DFT results

crystal; symmetry; system; method; remark; result
RuNiPtAl; F-43m, no. 216; -; DFT-PBEsol; -; "unit-cell parameter a 5.974 angstrom; crystallographic density D_x 11.90 g cm⁻³; average nearest-neighbor distance 2.587 angstrom"
TaCo2; Cmcm, no. 63; on the lattice of TaRh2; DFT (r2SCAN); -; net magnetic moment μ 0.65 μB per atom
C5H10N2Te2; C2/c, no. 15; at 4 GPa; PET-OMat-S+D3(BJ) (machine-learned potential); -; cell volume per atom 8.7 Å³ per atom
MgPb3SnSe5; R3m; -; MACE-MPA-0 (machine-learned potential); without LO-TO splitting; highest-frequency Γ mode without LO–TO splitting 231 cm^-1